Calculated properties

compound, space group, case, functional, tensile surface stress τ averaged over in-plane directions [N/m]
La₃Ga₂Sn₃(111) slab, No. 63, "GaSn-terminated, with LaSn beneath", r2SCAN, 0.8
Ti₅CN₄(0001) slab, No. 166, "terminated by a half-occupied layer of Ti, with N, Ti, N and Ti beneath", r2SCAN, 0.0
KSb₂Se₄(101̄) slab, No. 2, "K-terminated, with Se beneath", r²SCAN+rVV10, 0.2
BaSrAuGe₂Si(001) slab, No. 69, "terminated by a half-occupied layer of Ba, with 2 Ge beneath", r2SCAN, 0.8